[r2SCAN] Mg6NiRh5 (Immm, No. 71): shear modulus = 64 GPa, Young's modulus = 163 GPa
[r2SCAN] K5Sb2P2 (C2/m, No. 12): shear modulus = 10 GPa, Young's modulus = 26 GPa